Computed values

DFT (r2SCAN) run on TiAl [P4/mmm], L10 structure, in tension along [001], other stresses relaxed finished: distance between the Ti-Al neighbours that the load stretches most (at 0% tensile strain) = 2.842 Å, distance between the Ti-Al neighbours that the load stretches most (at 1% tensile strain) = 2.852 Å, distance between the Ti-Al neighbours that the load stretches most (at 2.5% tensile strain) = 2.868 Å, distance between the Ti-Al neighbours that the load stretches most (at 5% tensile strain) = 2.896 Å, distance between the Ti-Al neighbours that the load stretches most (at 7.5% tensile strain) = 2.924 Å, distance between the Ti-Al neighbours that the load stretches most (at 10% tensile strain) = 2.954 Å